Calculated properties

The etch step (*C)2(*CH)CH + HF(g) → (*C)(*CH)CHF + *CH (HF breaking the C-C back bond) on (2×1)-reconstructed diamond(100), dimer atoms each terminated by one H (1.01 nm² surface cell) was studied in r2SCAN+rVV10 (remark: charges from the smooth valence density), where its AIM atomic charge of the reacting F at the TS geometry equals -0.66 e and its AIM atomic charge of the reacting H at the TS geometry equals 0.10 e.